Simulation summary

| Compound | Space group | Method | Remark | Result |
|---|---|---|---|---|
| C$_{10}$H$_{16}$N$_2$O$_2$ | P$\bar{1}$ | rVV10 | without LO-TO splitting | ω$_{max}$(Γ) 3321 cm-1 |
| In$_2$Ir$_3$Sr | P6/mmm | SevenNet-0 (machine-learned potential) | - | formation energy per atom -0.15 eV/atom |